{"formula": "ilmenite CoMnO3", "case": "gap: own, wavelength: 589, thickness: 500", "xc": "r2SCAN+U", "computed absorption onset relative to the band gap [eV]": 0.03, "computed Kane energy E_P of the lowest direct interband transition [eV]": 0.23, "polarization anisotropy of the absorption onset [eV]": 0.14, "optical absorption coefficient α at 589 nm [per μm]": 11.24, "photovoltaic efficiency limit for an absorber thickness of 500 nm [%]": 30.7, "index of refraction n for 589 nm light": 2.95}
{"formula": "ScMnBe", "sg": "Imma", "xc": "DFT (r2SCAN)", "net magnetic moment μ [μB/atom]": 0.00}